Computed values

At the MACE-MPA-0 (machine-learned potential) level, Zn₃TeO₆ (zinc orthotellurate) [#146] shows a softest optical mode frequency at q = 0 (negative if unstable) of 94.08 cm-1.
According to PET-MAD-S 1.6 (machine-learned potential), HfNb₃Si₈ [#21] has a softest optical mode frequency at q = 0 (negative if unstable) of 114.2 cm-1.
At the PBEsol level, cubic caesium antimonide (-2.4% strain applied along the [110] axis) shows a softest optical mode frequency at q = 0 (negative if unstable) of 40.07 cm-1.
At the EAM (force field) level, Ti₂Ni₂Cu₂Al₉ [#156] shows a softest optical mode frequency at q = 0 (negative if unstable) of 25.01 cm-1.
According to PBE, InB₃N₄ [#156] has a softest optical mode frequency at q = 0 (negative if unstable) of 112.7 cm-1.
According to SevenNet-l3i5+D3(BJ) (machine-learned potential), MoSeTe [#187] has a softest optical mode frequency at q = 0 (negative if unstable) of 14.98 cm-1.
At the PET-OMat-S (machine-learned potential) level, BaGaGeH [#156] (under biaxial strain of +1.5% in the (11-20) plane) shows a softest optical mode frequency at q = 0 (negative if unstable) of 94.18 cm-1.
According to PET-OMat-S (machine-learned potential), CaY₂Ge₂ [#127] has a softest optical mode frequency at q = 0 (negative if unstable) of 87.85 cm-1.
According to MACE-MPA-0 (machine-learned potential), WMn3Zn4 [P4/mmm] has a softest optical mode frequency at q = 0 (negative if unstable) of -84.62 cm-1.
At the PBE level, WGeSi [#107] shows a softest optical mode frequency at q = 0 (negative if unstable) of 177.5 cm-1.
According to SevenNet-l3i5 (machine-learned potential), Nb₃Co₃GeSi₂ [#174] has a softest optical mode frequency at q = 0 (negative if unstable) of 112.7 cm-1.
According to PET-OMat-S (machine-learned potential), ZrMo₃Si₄ [#25] (remark: doubtful: it relaxed to a cell whose proportions differ from the given one's by over 8%) has a softest optical mode frequency at q = 0 (negative if unstable) of 64.36 cm-1.
According to r²SCAN, InLiO [#123] (under biaxial strain of +0.5% in the (001) plane) has a softest optical mode frequency at q = 0 (negative if unstable) of 86.77 cm-1.
At the non-SCC DFTB+LJ (tight binding) level, a sheet of MoS2 (+1.5% uniaxial strain in its plane, at right angles to a shortest lattice vector) shows a softest optical mode frequency at q = 0 (negative if unstable) of 478.7 cm-1.
At the PBE level, ordered In₀.₂Ga₀.₈N [#160] shows a softest optical mode frequency at q = 0 (negative if unstable) of 66.15 cm-1.
At the rev-vdW-DF2 level, a nanosheet of PtSSe shows a softest optical mode frequency at q = 0 (negative if unstable) of 202.8 cm-1.